Simulation summary

compound & symmetry & system & method & remark & result \\
\hline
InSb₃Te₆ & - & P substituting for Te (site 5 of 6) in a sheet, with 16.7% phosphorus & r2SCAN & doubtful & work function φ 5.15 eV \\
fluorite-type TiH₂ & - & (110) facet, film thickness 14.1 Å & PBEsol & - & electronic density of states near the Fermi level (within about 0.2 eV) 0.552 states/eV per atom \\
HfSSe & - & two-dimensional (2D) nanosheet & WC & - & electron affinity (EA) 5.24 eV \\
FeVS2Te2 & Cm & sheet, 1 layer & PBE+D3(BJ) & - & electronic density of states near the Fermi level (within about 0.2 eV) 0.459 states/eV per atom; spin polarization near the Fermi level -8.93 %; largest single-site spin moment (m_max) 0.989 μ_B \\